Computed values

When FePtAl [P63/mmc] is calculated with DFT (PBEsol), the magnetic moment is 0.87 μB per atom.
We ran HSE06 hybrid DFT on Fe2PtB2 [P4/mbm] (lattice fixed to that of Fe2NiB2) and found that its magnetic moment is 1.02 μB per atom.
We ran r2SCAN meta-GGA on ordered MnCo2Ge0.75Si0.25 [R-3m] and found that its magnetic moment is 1.25 μB per atom.
We ran HLE17 on CsAgRuCl6 [P312] and found that its magnetic moment is 0.22 μB per atom.
We ran HSE06 hybrid DFT on UGeTe [I4/mmm] and found that its magnetic moment is 0.67 μB per atom.
When V2MoO6 [P-31m] (+3.6% biaxial strain in the (0001) plane) is calculated with TM, the magnetic moment is 0.44 μB per atom.
We ran revTPSS on CoNiCu [I4mm] and found that its magnetic moment is 0.74 μB per atom.
Experiment gives Fe0.625Ni0.375 (alloy) a saturation moment per atom of 1.914 μB (2 K, mean moment, mainly fcc). We ran PBEsol+SOC on Fe5Ni3 [I4/mmm] and found that its magnetic moment is 1.94 μB per atom.
When Mo2TaVSe8 [Pmm2] is calculated with DFT-LDA, the magnetic moment is 0.00 μB per atom.
We ran r2SCAN meta-GGA on Co3Pt3Cu [Cm] (under +4.5% shear between [001] and [010]) and found that its magnetic moment is 0.97 μB per atom.
We ran DFT (PBEsol) on Hf2MnCo3 [R-3m] and found that its magnetic moment is 0.42 μB per atom.
When CrBr2 [C2/m] is calculated with DFT-LDA, the magnetic moment is 0.00 μB per atom.
When Co2Pt2Ni3 [Cmmm] is calculated with r²SCAN-L, the magnetic moment is 0.94 μB per atom.
We ran WC on FePt2Ga [I4/mmm] (-2% axial strain in the [001] direction) and found that its magnetic moment is 0.82 μB per atom.
When CoNi2Ga [P4/mmm] is calculated with DFT (PBEsol), the magnetic moment is 0.46 μB per atom.
When Nb2Fe7 [Fmmm] is calculated with OFR2, the magnetic moment is 1.37 μB per atom.